Calculated properties

When the gas-phase reaction AsH2(SiMe3) → AsH2 + SiMe3 is calculated with r2SCAN-D4//PBE0-D3(BJ), the bond dissociation enthalpy at 298 K is 272.5 kJ/mol.
When the gas-phase reaction IrH(PF3)4 → Ir(PF3)4 + H is calculated with ωB97M(2)//PBE0-D3(BJ) (remark: not checked against measurements), the bond dissociation enthalpy at 298 K is 357.4 kJ/mol.
We ran ωB97M-V//PBE0-D3(BJ) on the gas-phase reaction Si(NMe2)3(NEtMe) → Si(NMe2)3 + NEtMe (remark: not checked against measurements) and found that its bond dissociation enthalpy at 298 K is 422.9 kJ/mol, its Gibbs energy of reaction at 298 K and 1 bar is 355 kJ/mol, its Gibbs energy of reaction at 500 K and 1 bar is 309 kJ/mol and its Gibbs energy of reaction at 700 K and 1 bar is 264 kJ/mol.
We ran r2SCAN-D4//PBE0-D3(BJ) on the gas-phase reaction Zr(CH2Ph)(NMe2)3 → Zr(NMe2)3 + CH2Ph (remark: not checked against measurements) and found that its bond dissociation enthalpy at 298 K is 254.6 kJ/mol.
We ran r2SCAN-D4//PBE0-D3(BJ) on the gas-phase reaction Sc(iPr)Cl2 → ScCl2 + iPr (remark: not checked against measurements) and found that its bond dissociation enthalpy at 298 K is 245.7 kJ/mol.
When the gas-phase reaction Ir(Me-amd)(cod) → Ir(Me-amd) + cod (Me-amd: N,N'-dimethylacetamidinato, cod: 1,5-cyclooctadiene) is calculated with r2SCAN-D4//PBE0-D3(BJ) (remark: not checked against measurements), the bond dissociation enthalpy at 298 K is 492.6 kJ/mol.
When the gas-phase reaction BH2(tBu) → BH2 + tBu is calculated with CCSD(T)//PBE0-D3(BJ) (remark: not checked against measurements), the bond dissociation enthalpy at 298 K is 399.9 kJ/mol.
When the gas-phase reaction MgCpCl → MgCp + Cl is calculated with PBE0-D3(BJ) (remark: not checked against measurements), the bond dissociation enthalpy at 298 K is 463.0 kJ/mol and the reaction entropy at 298 K and 1 bar is 126 J/(mol K).